formula, space group, system, theory, remark, result
Ni2SrF6, C2/m, -, PBEsol+DMFT, -, largest local d moment surviving at long times in the paramagnet 1.933 Bohr magnetons; largest instantaneous d-electron local moment 1.949 Bohr magnetons
Ni3Pt2, R-3m, "gold on the platinum site, with 25% gold", PBEsol+DMFT, -, largest local d moment surviving at long times in the paramagnet 0.490 Bohr magnetons; largest instantaneous d-electron local moment 1.056 Bohr magnetons
MnTlLi2Br6, P-1, "neutral lithium self-interstitial, calculated in a cell of 30 atoms", PBEsol+DMFT, -, largest local d moment surviving at long times in the paramagnet 4.824 Bohr magnetons; largest instantaneous d-electron local moment 4.841 Bohr magnetons
Co7Pt, Fm-3m, -, PBEsol+DMFT, -, largest local d moment surviving at long times in the paramagnet 1.086 Bohr magnetons; largest instantaneous d-electron local moment 1.727 Bohr magnetons
TiSc4As5, -, "(100)-oriented slab, thickness ≈ 8 Å, indexed as {310} in the underlying cubic cell, Lu substituted for the outermost Sc", PBEsol+DMFT, -, largest local d moment surviving at long times in the paramagnet 0.218 Bohr magnetons; largest instantaneous d-electron local moment 1.591 Bohr magnetons; QP mass enhancement 1.113
GaPd2Mn, I4/mmm, "neutral palladium vacancy, calculated in a cell of 32 atoms", PBEsol+DMFT, -, largest local d moment surviving at long times in the paramagnet 3.923 Bohr magnetons; largest instantaneous d-electron local moment 4.012 Bohr magnetons
Pd2Ni, I4/mmm, -, PBEsol+DMFT, -, largest local d moment surviving at long times in the paramagnet 0.739 Bohr magnetons; largest instantaneous d-electron local moment 1.069 Bohr magnetons
CoIr5, P-62m, -, PBEsol+DMFT, not the ground state, largest local d moment surviving at long times in the paramagnet 0.493 Bohr magnetons; largest instantaneous d-electron local moment 1.575 Bohr magnetons; QP mass enhancement 1.224
chalcopyrite InCuS2, -, "titanium on the copper site, with 25% titanium", PBEsol+DMFT, -, largest local d moment surviving at long times in the paramagnet 1.797 Bohr magnetons; largest instantaneous d-electron local moment 2.077 Bohr magnetons
Pt2CoZr, P4/mmm, "neutral zirconium vacancy, calculated in a cell of 32 atoms", PBEsol+DMFT, -, largest local d moment surviving at long times in the paramagnet 1.233 Bohr magnetons; largest instantaneous d-electron local moment 1.726 Bohr magnetons
antiperovskite SnCo3C, Pm-3m, "antimony on the tin site, on 1 of 7 sublattice sites", PBEsol+DMFT, -, largest local d moment surviving at long times in the paramagnet 0.323 Bohr magnetons; largest instantaneous d-electron local moment 1.430 Bohr magnetons
epsilon-In2S3, -, "palladium on the indium site, with 6.25% palladium", PBEsol+DMFT, -, largest local d moment surviving at long times in the paramagnet 0.352 Bohr magnetons; largest instantaneous d-electron local moment 0.954 Bohr magnetons
Ni2ScAsO6, R3, -, PBEsol+DMFT, -, largest local d moment surviving at long times in the paramagnet 1.869 Bohr magnetons; largest instantaneous d-electron local moment 1.912 Bohr magnetons
AlNiGe, F-43m, "zinc on the nickel site, on 1 of 8 sublattice sites", PBEsol+DMFT, -, largest local d moment surviving at long times in the paramagnet 0.011 Bohr magnetons; largest instantaneous d-electron local moment 0.948 Bohr magnetons
TiS3, P21/m, -, PBEsol+DMFT, -, largest local d moment surviving at long times in the paramagnet 0.000 Bohr magnetons; largest instantaneous d-electron local moment 1.454 Bohr magnetons
Nb2CrIr9, P4/mmm, -, PBEsol+DMFT, -, largest local d moment surviving at long times in the paramagnet 1.415 Bohr magnetons; largest instantaneous d-electron local moment 2.465 Bohr magnetons